With RPBE on rescaled rev-vdW-DF2 geometries, we obtain for a single Al-for-Si substitution 0.6 Å under the mixed Co–Si termination of CoSi(100) (remark: the same calculation in rev-vdW-DF2 missed its lab check on pure metals) an energy change on moving the impurity to this site from an equivalent site 4.4 Å below the surface of 0.04 eV.
Calculations on Zr substituting for Sc at the (111) antiphase boundary in scandium trialuminide (Pm-3m, No. 221) (displacement vector 1/2[1-10]) with r2SCAN (remark: not checked against measurements) yield an E_seg at the site nearest the fault plane, negative for binding of -0.067 eV and a Δγ per 1% of sites (dilute random solution estimate) of -1.0 mJ/m².
With r2SCAN, we obtain for Pd on Zr's site at the I2 stacking fault on (0001) in Zr (P63/mmc) (remark: not checked against measurements) an E_seg at the site nearest the fault plane, negative for binding of -0.005 eV and a minimum segregation energy among sites near the fault, negative if attractive of -0.216 eV.
Calculations on Si_Al at the ISF on the (111) plane in aluminum phosphide (F-43m, No. 216) (in the q = +1 charge state) with PBEsol on rescaled r2SCAN geometries (VASP) (remark: not checked against measurements; uncertain by about 0.005 eV from the potential step across the fault) yield a dopant segregation energy at the site closest to the fault plane, taken from the side of the polar fault with the lower dopant energy, negative values meaning segregation is favored of 0.054 eV and a dopant segregation energy at the most favorable site near the fault, taken from the side of the polar fault with the lower dopant energy, negative values meaning segregation is favored of 0.011 eV.